At the transition-state theory on HSE06-D3(BJ)//r2SCAN+rVV10 level, the reaction Hf(NO3)4 → Hf(NO3)3* + NO3* at a full inhibitor layer of acetic acid (bound by AcOH + OH* → C2H3O2* + H2O; 6.7 per nm²), less one molecule per cell, on a-HfO2 slab with 6.7 surface OH per nm² (at a gas pressure of 10 Pa, in a 1.19 nm² simulation cell) (remark: not checked against measurements; an unconfirmed saddle; one patch of a glass that a learned potential made; with estimated vibrations) shows a common logarithm of the forward reaction rate coefficient (per second, from the adsorbed state) at 250 °C of -8.2.